Ba2SbAsO6 in Fm-3m, No. 225 by PBEsol → relative permittivity ε_r (electronic contribution, averaged over directions) 7.709, static refractive index n(0) averaged over directions 2.776, signed birefringence (n_ε − n_ω) 0.000
M'-LuTaO4 in P2/c by r2SCAN → ΔH_f -3.53 eV per atom
Cs2NaGaH6 in Fm-3m, No. 225 by r2SCAN → average volume per atom 15.8 Å^3/atom
CoCu2In2 in P3m1, No. 156, at p = 16 GPa by HSE06 → density of electronic states g(E) within roughly 0.2 eV on either side of the Fermi level 0.222 states/eV per atom, maximum spin magnetic moment on a single atom 1.794 μ_B
CoNi2 in I4/mmm, +1% biaxial strain in the (001) plane, other dimensions held by PBEsol → density of electronic states g(E) within roughly 0.2 eV on either side of the Fermi level 1.027 states/eV per atom, avg. Fermi velocity v_F 3.299 10⁵ m/s, DOS spin polarization near E_F -69.08 %, maximum spin magnetic moment on a single atom 1.744 μ_B, strain energy E_s 3.381 meV/atom, direction-averaged in-plane stress σ_ip (positive for tension) 4.997 GPa
TaPt2Ni in I-4m2, No. 119 by N12 → average volume per atom 14.4 Å^3/atom
Ag2In4Ni2BiSb3 in C2, No. 5 by r2SCAN+rVV10 → ΔH_f 0.09 eV per atom
CrHfAs2 in P-3m1, No. 164 by HSEsol → calculated E_gap 0.00 eV
NaLi2As in R3m, No. 160 by TASK → effective mass of electrons 0.26 m_e
Ti2Pt in I4/mmm by GAM (remark: without LO-TO splitting) → highest Γ-point phonon frequency 329 1/cm
AlVPd2 in P4/mmm by WC → density of electronic states g(E) within roughly 0.2 eV on either side of the Fermi level 0.887 states/eV per atom, avg. Fermi velocity v_F 3.198 10⁵ m/s
Na2AgCuSe2 in P-6m2, No. 187 by PET-OMat-S (machine-learned potential) → min. optical phonon freq. at Γ (imag. as negative) -33.30 1/cm
BiBr3 in C2/m, No. 12, +0.5% equibiaxial strain in (001) by HISS → calculated smallest direct gap 3.738 eV
LaAuSn in P6_3mc, No. 186, +2% equibiaxial strain in (0001) by HSE06 → calculated E_gap 0.00 eV
AlNbO4 in P2_12_12, No. 18 by HSE06 → calculated E_gap 3.77 eV
B2S2Te9 in C2, No. 5 by r2SCAN+D4 → average volume per atom 29.4 Å^3/atom
GaPO2S2 in P1, No. 1 by DD-RSH-CAM → calculated E_gap 5.54 eV
TlInSe2O6F2 in Pm by PBEsol → m_h* (harmonic average over directions) 1.356 m_e, frequency of the highest optical mode at Γ in the computed cell 814.1 1/cm
Ag4Cd in Immm, No. 71 by PBEsol (remark: without LO-TO splitting) → highest Γ-point phonon frequency 158 1/cm
TaW2B6 in R-3m, No. 166, uniaxially strained by -1.5% along [11-20], zero transverse strain by r2SCAN → min. optical phonon freq. at Γ (imag. as negative) 101.2 1/cm
AgLaTe2 in R-3m, No. 166 by HSE06 → calculated smallest direct gap 2.379 eV, m_h* (harmonic average over directions) 0.515 m_e
L21 MgNi2Sb by WC → density of electronic states g(E) within roughly 0.2 eV on either side of the Fermi level 0.425 states/eV per atom, avg. Fermi velocity v_F 6.153 10⁵ m/s
CsScMnCl6 in P312, No. 149 by PBEsol (remark: doubtful) → m_h* (harmonic average over directions) 5.016 m_e
ZrN in P-62m, No. 189 by r2SCAN (remark: without LO-TO splitting) → highest Γ-point phonon frequency 685 1/cm
Na2BeGeSe3S in P1, +0.75% biaxial strain in the (001) plane by r2SCAN → strain energy E_s 0.861 meV/atom, direction-averaged in-plane stress σ_ip (positive for tension) 0.583 GPa
CaMo2O5 in P2_1/m, No. 11, -1.5% equibiaxial strain in (100) by HSE06 → average volume per atom 12.7 Å^3/atom
Al5As3Sb2 in Imm2, +3% biaxial strain in the (001) plane by r2SCAN0 → calculated E_gap 2.33 eV
CaMgZnAl in F-43m, No. 216, at p = 1.5 GPa by PET-OMAD-S (machine-learned potential) (remark: without LO-TO splitting) → highest Γ-point phonon frequency 267 1/cm
MgNiIn in I4mm, No. 107 by SevenNet-l3i5 (machine-learned potential) → elastic stiffness c44 42.91 GPa, isotropic Poisson ratio (VRH) 0.367, v_L (polycrystal) 3.935 km/s, polycrystalline transverse sound velocity 1.806 km/s, Debye temperature Θ_D from the average sound velocity 236.7 K
ScZrRuPt in F-43m, No. 216, +1% equibiaxial strain in (001) by HSE06 (remark: without LO-TO splitting) → highest Γ-point phonon frequency 268 1/cm
Ti3Pt2Ga in P4/mmm by SG4 → ΔH_f -0.79 eV per atom
Zn3As2O8 in P-1, No. 2 by HSE06 → ΔH_f -1.44 eV per atom